Computed values

| Formula | Space group | Functional | Theoretical band gap after complete H removal [eV] |
|---|---|---|---|
| IrNiCeH2 | P63/mmc, No. 194 | DFT-r2SCAN | 0.00 |